compound  space group  case  theory  remark  result
Cr2Rh3Zn  P4/mmm, tetragonal  -  HSE06 hybrid DFT  -  theoretical band gap 0.00 eV
Nb2Pd  Fmmm, orthorhombic  (100) facet, slab thickness = 7.2 Å  MACE-MPA-0 (machine-learned potential)  -  surface energy 2.19 J m⁻²
LaW2Si2C  P4/mmm  Bi substituting for Si, 1 in 8  DFT-LDA  -  electronic DOS in a window of about ±0.4 eV centered on the Fermi energy 0.487 states/eV per atom
Ta3Co  Pm-3n, cubic  substitutional Ti on the Ta site (Ti_Ta), 1 out of 24  r2SCAN meta-GGA  -  lattice parameter a 5.043 Å; doped-site bond distance d_avg, averaged over the 14 nearest neighbours 2.925 Å; relative change in mean atomic volume -0.414 %
HfZr2TiSe8  C2/m, monoclinic  -  HSE06+D3  -  excess enthalpy over a mechanical mixture of R-3m Hf3TiSe8 and R-3m Zr3TiSe8 0.474 meV/atom
Ca4AuGa3  Pmm2, orthorhombic  substitutional Pt on the Au site (Pt_Au), 1 out of 4  DFT (PBEsol)  -  energy of substitution -0.42 eV
HfZrCN  P3m1, trigonal  -  AM05  -  electronic DOS in a window of about ±0.2 eV centered on the Fermi energy 0.234 states/eV per atom
FrMnSb  P4/nmm, tetragonal  neutral Mn monovacancy (V_Mn), 24-atom simulation cell  r2SCAN meta-GGA  -  theoretical largest gap near E_F 0.521 eV; theoretical energy gap between occupied and unoccupied states 0.000 eV
Ti2InN  P63/mmc  Cd substituting for In, 1 in 8  r2SCAN+SOC  -  electronic DOS in a window of about ±0.4 eV centered on the Fermi energy 0.505 states/eV per atom
Cu3Si  Pmmn, orthorhombic  neutral Cu monovacancy (V_Cu) (site 2 of 2), 32-atom simulation cell  HSE06 hybrid DFT  -  electronic DOS in a window of about ±0.4 eV centered on the Fermi energy 0.229 states/eV per atom
CsAuC2  P4/mmm, tetragonal  (110) facet, slab thickness = 13.4 Å  HSE06 hybrid DFT  -  theoretical band gap 2.74 eV
Sb4SeS2Te3  Cm, monoclinic  -  N12  doubtful: it includes the strain energy of another functional's geometry  excess enthalpy over a mechanical mixture of R3m Sb4Se3Te3 and R3m Sb4S3Te3 -2.106 meV/atom